compound, space group, case, theory, remark, result
YScInN₃, No. 156, -, PBEsol, -, average volume per atom 12.6 Å3/atom
BiAsSe₂Te, -, free-standing 2D crystal, PW91, doubtful, hole effective mass (harmonic mean over directions) 0.763 m0
cuprite-type disilver oxide, -, -, RPBE, -, lowest optical-branch frequency at the BZ center (negative for an imaginary mode) 56.26 cm⁻¹
alpha-quartz SiO2, P3121, -2% biaxial strain in the (0001) plane, PBE, -, lowest optical-branch frequency at the BZ center (negative for an imaginary mode) 123.9 cm⁻¹